Calculations on the reaction SnH4(g) → SnH3* + H* (dissociative adsorption) at two bonded surface atoms (bare Si and bare Si) on otherwise H-passivated Si(110) surface (1.25 nm² supercell) with r2SCAN+rVV10 yield a d(Sn-Si) of the new bond, product of 2.59 Å and a d(H-Si) of the new bond, product of 1.50 Å.